SiGe2Sb3Te9 (Cm) / MACE-MPA-0 (machine-learned potential) (remark: doubtful: it includes the strain energy of another functional's geometry) / ΔHf -0.09 eV atom⁻¹
Sc2InN (P63/mmc), (10-10) surface, 8.4 Å film / r²SCAN / average nearest-neighbor distance ⟨dNN⟩ 2.408 Å / z_max − z_min of the slab's atomic positions 7.883 Å / smallest interatomic separation 2.124 Å